First-principles data

1. lanthanum cadmium germanide (LaCdGe) (P-6m2): PBE mean nearest-neighbour distance 2.885 Å, cell length c 4.394 Å
2. titanium sulfide (TiS2), 2D slab, constrained to the SnS2 lattice: PBE mean nearest-neighbour distance 2.497 Å, thickness t measured between outermost atomic centres 2.596 Å, mean bond length between the Ti site and its 6 nearest neighbours 2.497 Å
3. HfSi3O8 (C2/m), constrained to the GeSi3O8 lattice: PBEsol mean nearest-neighbour distance 1.763 Å, mean bond length between the Hf site and its 6 nearest neighbours 1.978 Å
4. Mg2GeZnS4 (P4mm), under +4.5% shear between [100] and [001]: r2SCAN (remark: doubtful: the cells may differ in a second way, such as a distortion that only some of them made, so their differences needn't come from the stated change) mean nearest-neighbour distance 2.508 Å, min. Ge–1NN distance 2.489 Å
5. LaBiLu2O6 (Pm), on the lattice of LaYLu2O6: PBE mean nearest-neighbour distance 2.265 Å, mean bond length between the Bi site and its 7 nearest neighbours 2.439 Å
6. SbInSeTe2, 2D slab: PBE mean nearest-neighbour distance 2.955 Å, thickness t measured between outermost atomic centres 6.846 Å, a-axis length 4.232 Å, mean bond length between the In site and its 6 nearest neighbours 2.954 Å
7. Sr2AsNbTe6 (P-3m1), on the lattice of Sr2SbNbTe6: PBEsol mean nearest-neighbour distance 2.974 Å, mean bond length between the As site and its 6 nearest neighbours 2.858 Å
8. ordered Sn0.5Si1.5GeC (Pmm2), +3% biaxial (001) strain at constant perpendicular cell length: r2SCAN mean nearest-neighbour distance 2.116 Å, min. Ge–1NN distance 2.417 Å, longest Ge bond length in the first coordination shell 2.464 Å